Computed values

[GGA-PBEsol] intermetallic Fe7Al [I4/mmm, no. 139] (remark: without LO-TO splitting): highest optical phonon frequency at Γ = 375 cm^-1